Simulation summary

Compound, Case, Theory, Remark, Result
amorphous In-Zn-O with In:Zn = 1:2, "O atom (bonded to 1 In and 3 Zn; 3.29 Å from the defect) at interstitial H (charge -1; as a hydroxyl; nearest metals Zn at 2.5 Å, Zn at 2.5 Å, In at 2.5 Å, Zn at 2.6 Å and Zn at 2.8 Å)", HSE06 on r2SCAN geometries, "such values missed their lab check; a learned potential made the glass; metals trap two of the electrons, and in HSE06 such forms are almost never as stable as charge +1", ¹⁷O QCC (C_Q) 1.99 MHz
amorphous In-Ga-Zn oxide (In:Ga:Zn = 2:1:1), "O atom (bonded to 2 In, 1 Ga and 1 Zn; 3.71 Å from the defect) at interstitial H (charge +1; as a hydroxyl; nearest metals Ga at 2.5 Å, In at 2.7 Å, In at 3.0 Å, In at 3.3 Å and Zn at 3.5 Å)", HSE06 on r2SCAN geometries, such values missed their lab check; a learned potential made the glass, ¹⁷O QCC (C_Q) -1.86 MHz
amorphous InGaZnO4, "O atom (of a hydroxyl; neighbours Ga at 1.89 Å (which has 4 O), Ga at 1.89 Å (4 O); H at 1.005 Å; 1.0 Å from the defect) at interstitial H (charge +1; as a hydroxyl; nearest metals Ga at 2.4 Å, Zn at 2.6 Å, Ga at 2.6 Å, Ga at 3.1 Å and Zn at 3.1 Å)", HSE06 on r2SCAN geometries, such values missed their lab check; a learned potential made the glass, ¹⁷O QCC (C_Q) 7.12 MHz; EFG asymmetry parameter η 0.48
a-In–Ga–Zn–O with cation ratio In:Ga:Zn = 1:2:1, "O atom (bonded to 1 In, 1 Ga and 1 Zn; 3.32 Å from the defect) at interstitial H (charge -1; as H on metal; nearest metals In at 1.8 Å, In at 2.6 Å, In at 3.2 Å, In at 3.4 Å and Ga at 3.4 Å)", HSE06 on r2SCAN geometries, such values missed their lab check; a learned potential made the glass; usually not the lowest form at this charge, ¹⁷O QCC (C_Q) 4.94 MHz
amorphous In-Ga oxide (In:Ga = 1:1), "O atom (bonded to 1 In and 2 Ga; 3.23 Å from the defect) at an O vacancy (charge 0; the missing O was bonded to 2 In and 1 Ga; nearest metals In at 1.8 Å, In at 2.3 Å, Ga at 3.0 Å, Ga at 3.1 Å and Ga at 3.3 Å)", HSE06 on r2SCAN geometries, "such values missed their lab check; a learned potential made the glass; the sign means little, as η is near 1", ¹⁷O QCC (C_Q) 4.88 MHz
a-In–Ga–Zn–O with cation ratio In:Ga:Zn = 1:3:2, "O atom (bonded to 2 Ga and 2 Zn at 1.90 to 2.06 Å), defect-free, quenched sample 1", r2SCAN with semicore states, such values missed their lab check; a learned potential made the glass, ¹⁷O QCC (C_Q) 3.36 MHz
In2O3 in the amorphous state, "O atom (bonded to 4 In; 3.63 Å from the defect) at an O vacancy holding two H (charge +2; as one H on metal and a hydroxyl; the missing O was bonded to 4 In; nearest metals In at 2.0 Å, In at 2.3 Å, In at 2.4 Å, In at 3.0 Å and In at 3.7 Å)", LAK on r2SCAN geometries, such values missed their lab check; a learned potential made the glass, ¹⁷O QCC (C_Q) 1.47 MHz
amorphous Ga-Zn-O with Ga:Zn = 1:5, "O atom (bonded to 4 Zn; 3.47 Å from the defect) at an O vacancy (charge 0; the missing O was bonded to 1 Ga and 3 Zn; nearest metals Zn at 1.3 Å, Zn at 1.6 Å, Zn at 1.8 Å, Ga at 2.3 Å and Zn at 3.3 Å)", r²SCAN, such values missed their lab check; a learned potential made the glass, ¹⁷O QCC (C_Q) -3.84 MHz; EFG asymmetry parameter η 0.57
amorphous In-Ga oxide (In:Ga = 1:2), "O atom (of a hydroxyl; neighbours In at 2.14 Å (which has 6 O), In at 2.24 Å (6 O), In at 2.31 Å (5 O); H at 0.971 Å; 0.97 Å from the defect) at interstitial H (charge -1; as a hydroxyl; nearest metals In at 2.4 Å, In at 2.7 Å, In at 2.7 Å, In at 2.8 Å and In at 3.0 Å)", LAK on r2SCAN geometries, "such values missed their lab check; a learned potential made the glass; it may ionize in a larger cell; metals trap two of the electrons, and in HSE06 such forms are almost never as stable as charge +1; includes a lasting rearrangement of the glass", ¹⁷O QCC (C_Q) -6.08 MHz; EFG asymmetry parameter η 0.73
amorphous In-Ga-O with In:Ga = 3:1, "O atom (bonded to 1 In and 2 Ga; 3.18 Å from the defect) at an O vacancy holding one H (charge +1; as H on metal; the missing O was bonded to 3 In and 1 Ga; nearest metals In at 2.1 Å, In at 2.4 Å, In at 2.5 Å, Ga at 3.2 Å and Ga at 3.4 Å)", r²SCAN, such values missed their lab check; a learned potential made the glass; includes a lasting rearrangement of the glass, ¹⁷O QCC (C_Q) 5.61 MHz; EFG asymmetry parameter η 0.39
amorphous In-Zn oxide (In:Zn = 1:1), "O atom (bonded to 3 In; 2.88 Å from the defect) at interstitial H (charge -1; as H on metal; nearest metals Zn at 1.6 Å, In at 2.1 Å, In at 2.3 Å, Zn at 2.6 Å and Zn at 3.1 Å)", HSE06 on r2SCAN geometries, such values missed their lab check; a learned potential made the glass; usually not the lowest form at this charge; includes a lasting rearrangement of the glass, ¹⁷O QCC (C_Q) 4.60 MHz
amorphous In-Ga-Zn oxide (In:Ga:Zn = 5:1:3), "O atom (bonded to 1 In, 1 Ga and 1 Zn at 1.96 to 2.04 Å), defect-free, quenched sample 3", HSE06 on r2SCAN geometries, such values missed their lab check; a learned potential made the glass, ¹⁷O QCC (C_Q) 5.08 MHz
a-In–Ga–Zn–O with cation ratio In:Ga:Zn = 4:2:3, "O atom (bonded to 2 In and 2 Zn; 3.10 Å from the defect) at interstitial H (charge -1; as H on metal; nearest metals In at 1.7 Å, In at 2.1 Å, Zn at 2.9 Å, Ga at 3.0 Å and In at 3.1 Å)", LAK on r2SCAN geometries, such values missed their lab check; a learned potential made the glass; usually not the lowest form at this charge, ¹⁷O QCC (C_Q) 2.32 MHz
amorphous In-Zn-O with In:Zn = 1:5, "O atom (bonded to 4 Zn; 3.58 Å from the defect) at an O vacancy (charge 0; the missing O was bonded to 1 In and 3 Zn; nearest metals Zn at 1.6 Å, Zn at 1.7 Å, In at 2.2 Å, Zn at 2.6 Å and Zn at 3.1 Å)", HSE06 on r2SCAN geometries, such values missed their lab check; a learned potential made the glass, ¹⁷O QCC (C_Q) 2.84 MHz
a-In–Ga–Zn–O with cation ratio In:Ga:Zn = 1:3:6, "O atom (bonded to 1 Ga and 3 Zn; 2.83 Å from the defect) at interstitial H (charge -1; as H on metal; nearest metals Ga at 1.6 Å, Ga at 2.3 Å, Zn at 2.6 Å, Zn at 3.1 Å and Zn at 3.3 Å)", r²SCAN, "such values missed their lab check; a learned potential made the glass; usually not the lowest form at this charge; the sign means little, as η is near 1", ¹⁷O QCC (C_Q) -1.76 MHz; EFG asymmetry parameter η 0.90
amorphous In-Ga-Zn oxide (In:Ga:Zn = 3:1:2), "O atom (bonded to 4 In at 2.07 to 2.42 Å), defect-free, quenched sample 4", r²SCAN, such values missed their lab check; a learned potential made the glass, ¹⁷O QCC (C_Q) -3.24 MHz; EFG asymmetry parameter η 0.38
amorphous In-Zn-O with In:Zn = 1:3, "O atom (bonded to 2 In and 2 Zn; 2.94 Å from the defect) at interstitial H (charge +1; as a hydroxyl; nearest metals Zn at 2.2 Å, Zn at 2.3 Å, In at 2.7 Å, In at 2.8 Å and Zn at 2.9 Å)", r²SCAN, "such values missed their lab check; a learned potential made the glass; the sign means little, as η is near 1", ¹⁷O QCC (C_Q) 1.66 MHz; EFG asymmetry parameter η 0.95
amorphous In-Ga oxide (In:Ga = 2:1), "O atom (bonded to 3 In and 1 Ga; 3.60 Å from the defect) at interstitial H (charge -1; as H on metal; nearest metals In at 1.8 Å, In at 2.2 Å, Ga at 2.3 Å, In at 2.6 Å and Ga at 3.5 Å)", r²SCAN, such values missed their lab check; a learned potential made the glass; usually not the lowest form at this charge, ¹⁷O QCC (C_Q) -3.89 MHz; EFG asymmetry parameter η 0.26
a-In–Ga–Zn–O with cation ratio In:Ga:Zn = 4:1:1, "O atom (bonded to 3 In and 1 Zn; 3.44 Å from the defect) at interstitial H (charge -1; as a hydroxyl; nearest metals In at 2.5 Å, Zn at 2.6 Å, In at 2.7 Å, In at 2.7 Å and In at 3.0 Å)", HSE06 on r2SCAN geometries, "such values missed their lab check; a learned potential made the glass; it may ionize in a larger cell; metals trap two of the electrons, and in HSE06 such forms are almost never as stable as charge +1", ¹⁷O QCC (C_Q) 2.81 MHz
a-In–Ga–Zn–O with cation ratio In:Ga:Zn = 2:1:2, "O atom (bonded to 1 In, 1 Ga and 2 Zn; 2.79 Å from the defect) at an O vacancy holding one H (charge -1; as H on metal; the missing O was bonded to 1 In, 1 Ga and 1 Zn; nearest metals Ga at 1.9 Å, Zn at 1.9 Å, In at 2.2 Å, In at 3.5 Å and Ga at 3.5 Å)", HSE06 on r2SCAN geometries, "such values missed their lab check; a learned potential made the glass; it may ionize in a larger cell; metals trap two of the electrons, and in HSE06 such forms are almost never as stable as charge +1", ¹⁷O QCC (C_Q) 3.65 MHz
a-In–Ga–Zn–O with cation ratio In:Ga:Zn = 5:1:6, "O atom (bonded to 2 In and 2 Zn; 3.74 Å from the defect) at an O vacancy holding two H (charge +2; as one H on metal and a hydroxyl; the missing O was bonded to 2 In and 1 Ga; nearest metals Ga at 1.7 Å, In at 2.1 Å, Zn at 3.2 Å, In at 3.3 Å and Zn at 3.4 Å)", r²SCAN, such values missed their lab check; a learned potential made the glass, ¹⁷O QCC (C_Q) 1.76 MHz; EFG asymmetry parameter η 0.39
a-In–Ga–Zn–O with cation ratio In:Ga:Zn = 3:1:1, "O atom (bonded to 3 In and 1 Zn; 3.06 Å from the defect) at interstitial H (charge -1; as H on metal; nearest metals Zn at 1.6 Å, Zn at 1.7 Å, In at 2.6 Å, In at 2.7 Å and In at 3.5 Å)", LAK on r2SCAN geometries, such values missed their lab check; a learned potential made the glass; usually not the lowest form at this charge; includes a lasting rearrangement of the glass, ¹⁷O QCC (C_Q) -0.39 MHz
amorphous Ga-Zn oxide (Ga:Zn = 5:1), "O atom (neighbours Ga at 1.91 Å (which has 5 O), Ga at 1.92 Å (5 O), Zn at 2.02 Å (5 O); 2.94 Å from the defect) at an O vacancy (charge 0; the missing O was bonded to 2 Ga and 2 Zn; nearest metals Ga at 1.5 Å, Ga at 1.7 Å, Zn at 2.5 Å, Zn at 2.6 Å and Ga at 3.3 Å)", LAK on r2SCAN geometries, such values missed their lab check; a learned potential made the glass, ¹⁷O QCC (C_Q) -2.14 MHz; EFG asymmetry parameter η 0.26
a-In–Ga–Zn–O with cation ratio In:Ga:Zn = 2:2:1, "O atom (bonded to 2 In, 1 Ga and 1 Zn; 2.36 Å from the defect) at interstitial H (charge +1; as a hydroxyl; nearest metals Zn at 2.3 Å, In at 2.5 Å, Zn at 2.6 Å, In at 2.6 Å and In at 2.8 Å)", LAK on r2SCAN geometries, such values missed their lab check; a learned potential made the glass, ¹⁷O QCC (C_Q) 1.37 MHz